Simulation summary

Calculations on Cu at the Zn position in Zn4RuSc2 (No. 129) (site fraction 1/16) with r²SCAN yield a unit cell dimension a of 6.733 angstrom, a c of 4.915 angstrom, an average distance from the dopant site to its 11 nearest neighbors of 2.750 angstrom and a change in average atomic volume of -0.463 %.
With r²SCAN, we obtain for CdCu2GeSe3Te (No. 8) a unit cell dimension a of 8.332 angstrom, a b lattice parameter of 8.300 angstrom and a c of 6.975 angstrom.
Calculations on InNi6V (No. 123) with r²SCAN yield a unit cell dimension a of 3.612 angstrom, a c of 7.188 angstrom, a density of 9.168 g/cm³, a mean nearest-neighbour (NN) spacing of 2.478 angstrom and an avg. distance from V to its 12 NNs of 2.486 angstrom.
With r²SCAN, we obtain for I at the Se position in YSeF (yttrium fluoroselenide) (No. 194) (site fraction 1/8) a unit cell dimension a of 3.995 angstrom, a c of 8.127 angstrom, an average distance from the dopant site to its 12 nearest neighbors of 3.127 angstrom and a change in average atomic volume of 2.332 %.